Calculated properties

Task: estimate the r2SCAN result for ruthenium atom replacing aluminum at the Σ3 [1-10](112) symmetric tilt grain boundary in RhAl of CsCl type (replacing Al at the most open boundary site, coverage of one solute atom per 0.87 nm²) (remark: not checked against measurements; a lower, rearranged form isn't counted).
Answer: segregation energy relative to a substitutional site in bulk RhAl (negative = favorable segregation) -0.15 eV